{"compound": "Rb3InN2 (rubidium indium nitride)", "space_group": "R-3m, no. 166", "method": "DFT (PBE)", "mass per unit volume [g cm⁻³]": 3.69, "formation energy with respect to competing phases [meV/atom]": 436, "cohesive energy per atom [eV/atom]": 2.20}